Simulation summary

[DFT (r2SCAN)] low-density a-InGaZnO4 (ρ = 5.53 g/cm³), O atom (bonded to 2 In and 1 Ga; 3.37 Å from the defect) at interstitial H (charge +1; as a hydroxyl; nearest metals In at 2.5 Å, Zn at 2.6 Å, In at 2.6 Å, Zn at 2.7 Å and Ga at 2.9 Å) (remark: such values missed their lab check; a learned potential made the glass; includes a lasting rearrangement of the glass; the sign means little, as η is near 1): C_Q (e²qQ/h) of ¹⁷O = -4.99 MHz, electric field gradient asymmetry parameter = 0.99